Computed values

r2SCAN+rVV10 shifted to the HSE06 gap gives HfP2Se6 (R3) a refractive index at 589 nm (across c) of 3.26 and a refractive index at 589 nm (along c) of 2.78.
r2SCAN+rVV10 shifted to the HSE06 gap gives Br4Cl2Rb2Ru (C2/m) a refractive index at 589 nm (along b) of 2.17, a refractive index at 589 nm (at 38° from a) of 2.22 and a refractive index at 589 nm (at 28° from c) of 2.39.
r2SCAN+rVV10 shifted to the HSE06 gap predicts that Ac3K3S8U (R-3m) has a refractive index at 589 nm (across c) of 2.08 and a refractive index at 589 nm (along c) of 1.94.
r2SCAN+rVV10 shifted to the HSE06 gap gives CaCl5CsRb2 (Immm) a refractive index at 589 nm (along a) of 1.61, a refractive index at 589 nm (along b) of 1.59 and a refractive index at 589 nm (along c) of 1.61.
r2SCAN shifted to the HSE06 gap gives BaCaO6Sn2 (Pmn2_1) a refractive index at 589 nm (along a) of 2.01, a refractive index at 589 nm (along b) of 2.02 and a refractive index at 589 nm (along c) of 2.02.
r2SCAN+U shifted to the HSE06 gap gives Ca2CoO5Pd (Cmc2_1) a refractive index at 589 nm (along a) of 2.95, a refractive index at 589 nm (along b) of 3.48 and a refractive index at 589 nm (along c) of 2.57.
r2SCAN shifted to the HSE06 gap gives CuPrSe2 (P2_1/c) a refractive index at 589 nm (at 24° from a) of 3.23, a refractive index at 589 nm (at 17° from c) of 3.46 and a refractive index at 589 nm (along b) of 3.57.
r2SCAN shifted to the HSE06 gap gives AsCa2PZn (Cmc2_1) a refractive index at 589 nm (along a) of 3.40, a refractive index at 589 nm (along b) of 3.45 and a refractive index at 589 nm (along c) of 3.33.